Relaxed structures from a DFT study of a Ga vacancy near the interface of HfO2 on GaN(0001)

They can include metastable forms and reference structures, such as a clean host or a free molecule. Learned potentials proposed many of the starting structures, and made any amorphous part.

A periodic cell (Ga149H8Hf72N150O146, net moment 3 μB), relaxed in HSE06:
525
Lattice="11.037 11.47 0 -11.92 11.47 0 0.3635 -0.1144 23.3649" pbc="T T T"
N -2.526 2.601 0.091
N 2.57 3.976 0.119
N -6.586 6.385 0.123
N 4.893 6.39 0.122
N 1.838 7.027 0.142
N -1.228 7.872 0.099
N -10.485 10.252 0.112
N 0.996 10.253 0.118
N -5.196 11.891 0.081
N 6.281 11.892 0.089
N -2.966 14.072 0.088
N 5.338 14.847 0.086
N -6.138 14.851 0.075
N 2.128 15.446 0.117
N 1.396 18.494 0.146
N -1.669 19.342 0.1
N 0.572 1.59 0.201
N -0.504 4.723 0.154
N -4.48 8.636 0.21
N 7 8.636 0.211
N -7.311 9.343 0.217
N 4.167 9.345 0.221
N 0.132 13.059 0.194
N -0.941 16.192 0.155
N -3.47 5.637 0.276
N -2.146 10.926 0.333
N 9.332 10.926 0.334
N -3.91 17.109 0.275
N -8.25 12.448 0.37
N 3.228 12.448 0.37
Ga 4.378 4.574 0.711
Ga 0.555 8.429 0.703
Ga -2.66 9.077 0.725
Ga 3.933 16.039 0.723
Ga 0.114 19.897 0.704
Ga -3.101 20.547 0.728
Ga -0.745 2.912 0.825
Ga 1.258 5.265 0.793
Ga -1.646 6.109 0.828
Ga -5.638 10.077 0.845
Ga 5.841 10.077 0.847
Ga -8.681 10.591 0.758
Ga 2.798 10.596 0.769
Ga -3.433 12.315 0.787
Ga 8.045 12.315 0.793
Ga -1.184 14.381 0.825
Ga -4.369 15.259 0.779
Ga 7.107 15.257 0.784
Ga 0.822 16.73 0.803
Ga -2.084 17.578 0.828
Ga -4.847 6.86 0.948
Ga 3.555 7.609 0.894
Ga -6.521 13.099 0.86
Ga 4.952 13.096 0.874
Ga -9.672 13.672 0.893
Ga 1.807 13.67 0.902
Ga -5.287 18.332 0.947
Ga 3.115 19.077 0.894
Ga -11.813 11.383 0.989
Ga -0.334 11.386 0.992
N 4.451 4.576 2.709
N 0.512 8.393 2.708
N -2.598 9.136 2.726
N -8.751 10.661 2.749
N 4.003 16.044 2.722
N 0.072 19.861 2.709
N -3.035 20.607 2.728
N -0.795 3.005 2.794
N -3.901 3.815 2.758
N 1.352 5.32 2.754
N -1.702 6.103 2.783
N 3.577 7.619 2.822
N -5.654 9.978 2.8
N 5.828 9.976 2.801
N 2.731 10.666 2.763
N -3.45 12.234 2.753
N 8.032 12.234 2.76
N -6.533 13.016 2.79
N 4.94 13.01 2.806
N -9.643 13.729 2.843
N 1.829 13.727 2.837
N -1.24 14.473 2.793
N -4.342 15.286 2.754
N 0.917 16.786 2.766
N -2.141 17.571 2.782
N 3.136 19.09 2.821
N -4.815 6.857 2.851
N -0.373 11.415 2.888
N -5.254 18.327 2.85
N -0.81 22.885 2.886
Ga -2.572 2.537 3.416
Ga 2.698 4.061 3.369
Ga -0.395 4.804 3.412
Ga -3.46 5.589 3.43
Ga 4.89 6.334 3.429
Ga 1.795 7.105 3.4
Ga -1.255 7.897 3.383
Ga -4.349 8.667 3.412
Ga 7.133 8.666 3.412
Ga -7.423 9.417 3.404
Ga 4.059 9.417 3.406
Ga -10.496 10.136 3.424
Ga 0.983 10.139 3.426
Ga -2.168 10.913 3.412
Ga 9.314 10.913 3.417
Ga -5.206 11.746 3.428
Ga 6.274 11.743 3.431
Ga -8.306 12.448 3.369
Ga 3.17 12.448 3.409
Ga -3.016 14.006 3.409
Ga -6.12 14.807 3.388
Ga 5.357 14.805 3.395
Ga 2.256 15.529 3.405
Ga -0.834 16.271 3.413
Ga -3.898 17.059 3.429
Ga 4.446 17.803 3.429
Ga 1.355 18.573 3.4
Ga -1.695 19.364 3.384
Ga 0.523 1.751 3.452
Ga 0.065 13.217 3.465
N 2.759 4.297 5.292
N -8.143 12.287 5.285
N -6.103 14.783 5.346
N 0.296 1.706 5.361
N -0.398 4.828 5.378
N -3.471 5.595 5.382
N 4.92 6.36 5.376
N 1.807 7.124 5.365
N -1.265 7.891 5.355
N -4.348 8.649 5.369
N 7.131 8.649 5.369
N -7.43 9.39 5.363
N 4.048 9.404 5.364
N 0.956 10.162 5.38
N -2.149 10.926 5.367
N 9.319 10.916 5.371
N -5.203 11.708 5.371
N 6.264 11.709 5.374
N 3.163 12.458 5.36
N 0.059 13.231 5.404
N -3.016 13.997 5.374
N 8.449 14.003 5.38
N 5.361 14.779 5.351
N 2.265 15.532 5.364
N -0.828 16.286 5.378
N -3.905 17.064 5.381
N 4.469 17.818 5.375
N 1.372 18.576 5.365
N -1.706 19.352 5.356
N 0.509 21.614 5.381
Ga 4.518 4.574 6.018
Ga 1.337 5.357 6.038
Ga -1.71 6.117 6.013
Ga -4.803 6.872 6.008
Ga 6.685 6.874 6.01
Ga 3.581 7.627 5.999
Ga 0.489 8.391 6.019
Ga 8.888 9.142 6.026
Ga -2.59 9.153 6.022
Ga -5.671 9.921 6
Ga 5.809 9.921 6.001
Ga -8.777 10.631 6.025
Ga 2.725 10.674 5.997
Ga -0.382 11.437 5.997
Ga -3.446 12.208 6.016
Ga 8.024 12.209 6.017
Ga -6.507 13.002 5.995
Ga 4.932 12.981 5.971
Ga 1.837 13.736 5.982
Ga -1.257 14.511 6.033
Ga -4.333 15.278 5.998
Ga 7.124 15.279 5.999
Ga 4.032 16.039 5.993
Ga 0.935 16.797 6.009
Ga -2.139 17.573 6.012
Ga 3.14 19.086 6.002
Ga 0.049 19.837 6.021
Ga -0.826 22.863 6.029
Ga -0.841 3.08 6.069
N 4.492 4.573 7.941
N -5.679 9.912 7.949
N 2.716 10.676 7.944
N -0.385 11.454 7.95
N -6.532 12.967 7.916
N 4.941 12.965 7.911
N 1.837 13.739 7.927
N -4.336 15.269 7.949
N 4.044 16.041 7.936
N 2.267 2.266 7.965
N -0.823 3.056 8.019
N 1.369 5.342 7.983
N -1.709 6.106 7.976
N -4.807 6.875 7.969
N 6.674 6.874 7.97
N 3.576 7.626 7.961
N 0.483 8.386 7.977
N -2.59 9.158 7.98
N 8.888 9.152 7.983
N 5.801 9.911 7.95
N -8.767 10.665 7.951
N 11.087 11.44 7.962
N -3.454 12.194 7.969
N 8.023 12.194 7.97
N -1.252 14.516 8.007
N 7.137 15.271 7.951
N 0.936 16.801 7.976
N -2.146 17.571 7.976
N 3.135 19.093 7.963
N 0.042 19.849 7.978
Ga 2.713 4.02 8.503
Ga -8.329 12.49 8.494
Ga 3.176 12.47 8.536
Ga -6.116 14.744 8.543
Ga 5.361 14.744 8.536
Ga 2.284 15.517 8.546
Ga 0.547 1.756 8.558
Ga -0.391 4.851 8.649
Ga -3.481 5.596 8.585
Ga 4.901 6.356 8.597
Ga 1.817 7.124 8.609
Ga -1.286 7.885 8.645
Ga -4.356 8.663 8.633
Ga 7.122 8.66 8.635
Ga -7.435 9.408 8.598
Ga 4.042 9.409 8.594
Ga 0.939 10.184 8.563
Ga -2.126 10.929 8.637
Ga 9.347 10.926 8.643
Ga -5.233 11.685 8.586
Ga 6.246 11.685 8.584
Ga 0.09 13.22 8.592
Ga -3.03 13.975 8.584
Ga 8.442 13.974 8.589
Ga -0.828 16.316 8.638
Ga -3.92 17.065 8.585
Ga 4.461 17.824 8.595
Ga 1.375 18.589 8.608
Ga -1.727 19.35 8.646
Ga 0.496 21.649 8.575
N -8.276 12.474 10.444
N 2.76 4.045 10.467
N -3.504 5.587 10.535
N 4.027 9.416 10.549
N 0.934 10.198 10.498
N -5.221 11.669 10.529
N 6.254 11.67 10.529
N 3.198 12.478 10.46
N -6.106 14.724 10.464
N 5.368 14.724 10.461
N 2.318 15.506 10.482
N -3.944 17.056 10.535
N 0.491 21.664 10.504
N 0.552 1.76 10.562
N 4.877 6.356 10.561
N 1.794 7.12 10.59
N -1.294 7.881 10.602
N -4.367 8.675 10.585
N 7.111 8.675 10.587
N -7.451 9.414 10.551
N -2.102 10.936 10.601
N 9.372 10.932 10.605
N 0.122 13.234 10.565
N -3.031 13.953 10.555
N 8.443 13.953 10.557
N -0.819 16.325 10.648
N 4.434 17.824 10.561
N 1.353 18.586 10.591
N -1.735 19.349 10.604
N -0.38 4.857 10.653
Ga 2.363 2.268 11.089
Ga -0.808 3.023 11.064
Ga 4.515 4.526 11.109
Ga 1.467 5.278 11.123
Ga -4.815 6.893 11.144
Ga 6.663 6.892 11.145
Ga 0.465 8.45 11.118
Ga -8.773 10.724 11.074
Ga 2.704 10.718 11.081
Ga 1.925 13.737 11.124
Ga -1.249 14.496 11.069
Ga -4.375 15.254 11.055
Ga 7.102 15.255 11.053
Ga 4.08 15.997 11.117
Ga 1.022 16.749 11.133
Ga 0.024 19.918 11.123
Ga 3.562 7.656 11.189
Ga 11.134 11.453 11.247
Ga -3.481 12.138 11.163
Ga 7.996 12.137 11.165
Ga -6.534 12.957 11.151
Ga 4.951 12.96 11.16
Ga 3.12 19.125 11.19
Ga -1.78 6.122 11.297
Ga -2.603 9.16 11.336
Ga 8.874 9.158 11.339
Ga -5.71 9.939 11.266
Ga 5.768 9.938 11.265
Ga -0.343 11.45 11.25
Ga -2.22 17.59 11.295
O -0.888 2.792 12.918
O 2.051 5.273 12.941
H 8.848 9.246 12.895
H -2.628 9.252 12.891
O -8.977 11.025 12.861
O 2.501 11.029 12.864
O -1.326 14.257 12.918
O -4.407 15.151 12.924
O 7.067 15.151 12.922
O -7.128 15.696 12.939
O 4.351 15.694 12.944
O 1.61 16.74 12.946
O 2.496 2.394 13.002
O -5.076 6.89 12.986
O 6.405 6.892 12.987
O 0.632 8.629 12.991
O -6.556 12.741 12.955
O 4.92 12.742 12.961
O 2.055 13.864 13.019
O 0.189 20.095 12.995
O 0.33 0.081 13.122
O -2.217 6.246 13.07
O 3.39 7.866 13.074
O -5.834 9.918 13.127
O 5.643 9.919 13.126
O -0.109 11.554 13.121
O -3.614 12.078 13.086
O 7.861 12.08 13.087
O -2.652 17.71 13.07
O 2.949 19.333 13.076
Hf 1.534 7.049 13.889
Hf -3.107 13.937 13.895
Hf 8.371 13.939 13.895
Hf 1.093 18.519 13.894
Hf 0.699 1.935 13.965
Hf 0.252 13.403 13.983
Hf -5.05 5.096 14.087
Hf -5.497 16.565 14.083
Hf -6.34 8.036 14.181
Hf 5.139 8.038 14.181
Hf -8.005 12.297 14.158
Hf 3.473 12.297 14.167
Hf 3.331 4.343 14.323
Hf -10.253 10.206 14.329
Hf 1.226 10.204 14.332
Hf 2.894 15.813 14.334
O 4.697 6.033 14.611
Hf -4.601 11.084 14.613
Hf 6.876 11.087 14.614
O 4.257 17.502 14.614
O -0.039 5.993 14.688
O -0.479 17.462 14.693
O -2.496 4.098 15.046
Hf -2.049 6.189 15.005
O -4.668 9.009 14.983
O 6.809 9.011 14.985
O -2.923 15.563 15.047
Hf -2.49 17.656 15.005
O -10.047 12.285 15.143
O 1.433 12.279 15.148
O 1.477 3.417 15.19
O -8.402 10.463 15.168
O 3.079 10.46 15.169
O 1.038 14.886 15.198
O -1.021 1.84 15.357
O 2.414 5.915 15.421
O -1.46 13.302 15.359
O -7.949 14.002 15.444
O 1.973 17.384 15.426
O 1.448 8.288 15.472
O -6.352 11.855 15.543
O 5.125 11.855 15.547
O -4.178 13.176 15.497
O 7.298 13.177 15.498
O 3.529 14.002 15.452
O 1.007 19.757 15.476
O -4.047 6.291 15.558
O -4.487 17.755 15.555
O -0.154 10.166 15.796
O -5.896 15.558 15.777
O 5.58 15.559 15.779
O -0.594 21.637 15.796
O -2.941 10.737 15.869
O 8.538 10.74 15.868
O -7.195 8.383 16.107
O 4.285 8.382 16.107
O -1.791 7.945 16.223
O -2.234 19.415 16.223
Hf 0.697 4.953 16.325
Hf 0.255 16.424 16.331
Hf -3.64 8.87 16.661
Hf 7.84 8.875 16.661
Hf -1.202 11.652 16.675
Hf 10.28 11.659 16.669
Hf -5.901 13.692 16.693
Hf 5.576 13.693 16.697
Hf -2.101 3.144 16.891
O -1.5 5.27 16.855
Hf -7.289 10.39 16.854
Hf 4.189 10.388 16.857
Hf -2.541 14.612 16.893
O -1.942 16.738 16.86
Hf 2.983 7.124 17.001
Hf -9.389 13.686 17.03
Hf 2.087 13.687 17.042
Hf 2.541 18.597 17.003
O -5.249 10.163 17.145
O 6.228 10.165 17.148
Hf -0.001 8.587 17.165
Hf -0.444 20.059 17.166
O 4.656 5.863 17.315
O 4.215 17.335 17.317
O 2.432 4.343 17.354
Hf -4.797 5.459 17.412
O 1.991 15.817 17.36
Hf -5.237 16.929 17.41
O 0.847 1.222 17.545
O 0.736 6.601 17.497
O 0.405 12.684 17.548
O 0.289 18.07 17.504
O -0.105 3.623 17.623
O -4.373 14.919 17.57
O 7.104 14.919 17.571
O -0.545 15.084 17.617
O -8.371 11.989 17.708
O 3.109 11.989 17.71
O -4.558 7.499 17.89
O 6.923 7.499 17.887
O 2.065 8.896 17.86
O 1.619 20.366 17.864
O -2.112 12.913 18.033
O 9.369 12.916 18.03
O -7.494 14.294 18.096
O 3.985 14.296 18.103
O -0.847 10.198 18.185
O -1.29 21.673 18.182
O -5.805 12.388 18.346
O 5.676 12.391 18.35
O -3.281 9.575 18.672
O 8.197 9.579 18.672
Hf 3.83 4.728 18.796
O -3.067 5.792 18.826
Hf 3.39 16.202 18.8
O -3.511 17.262 18.83
Hf -1.102 5.617 18.86
O -7.062 9.847 18.85
O 4.417 9.851 18.853
Hf -1.545 17.091 18.862
O 3.068 6.714 19.072
O -1.036 7.642 19.119
O 2.628 18.187 19.073
O -1.484 19.117 19.12
Hf 0.053 2.265 19.194
Hf -5.102 10.563 19.167
Hf 6.377 10.568 19.169
Hf -0.389 13.733 19.195
O -6.051 16.309 19.239
O 5.429 16.311 19.243
O 2.133 2.746 19.334
O 1.689 14.208 19.331
Hf -7.579 12.619 19.611
Hf 3.899 12.62 19.615
O -1.401 3.721 19.653
Hf -3.572 7.588 19.712
Hf -8.626 8.917 19.717
Hf 2.853 8.921 19.716
O -1.84 15.193 19.65
Hf -4.014 19.061 19.711
Hf -1.828 10.475 19.948
Hf 9.65 10.478 19.946
O -0.07 0.562 20.304
O -0.513 12.031 20.307
O -5.043 8.909 20.434
O 6.436 8.911 20.434
O -9.143 10.699 20.367
O 2.335 10.699 20.369
O -3.556 11.634 20.428
O 7.922 11.637 20.433
O -6.199 11.532 20.737
O 5.279 11.532 20.741
O -6.364 13.973 20.691
O 5.114 13.973 20.696
O 1.36 5.119 20.784
O 0.923 16.585 20.78
O 1.355 7.891 20.851
O 0.912 19.358 20.854
O 3.909 4.703 20.952
O -2.437 8.736 20.99
O 3.468 16.172 20.954
O -2.88 20.21 20.991
O -1.413 5.897 21.073
O -7.477 7.923 21.133
O 4.003 7.926 21.13
Hf -5.753 15.874 21.145
O -1.851 17.368 21.074
O -4.591 6.457 21.181
Hf 5.721 15.875 21.151
O -5.034 17.93 21.179
O -0.762 21.336 21.246
O 0.199 2.843 21.297
Hf -0.637 7.828 21.295
O -0.321 9.865 21.25
O -8.963 12.944 21.329
O 2.516 12.945 21.328
O -0.242 14.312 21.296
O -3.981 14.879 21.275
O 7.495 14.879 21.282
Hf -1.08 19.3 21.296
Hf 2.142 3.341 21.431
Hf 2.644 6.439 21.433
Hf 1.701 14.809 21.437
Hf 2.2 17.907 21.439
Hf -4.818 12.807 21.492
Hf 6.658 12.807 21.5
Hf -10.478 11.41 21.612
Hf 1.001 11.411 21.617
Hf -1.478 3.924 21.681
Hf -1.916 15.394 21.679
Hf -5.697 8.02 22.066
Hf 5.781 8.024 22.067
H -3.209 5.757 22.651
H -1.675 10.808 22.69
H 9.799 10.809 22.69
H -7.947 12.442 22.718
H 3.535 12.439 22.719
H -3.648 17.231 22.65
